DFT results

orthorhombic Cd2Hg2S3Se [Pmm2, #25] was studied in Stillinger-Weber (force field), where its volume equals 25.7 Å³/atom.
rhombohedral GeTiO3 [R-3, #148] was studied in WC (remark: doubtful: it includes the strain energy of another functional's geometry), where its energy of formation equals -2.33 eV/atom.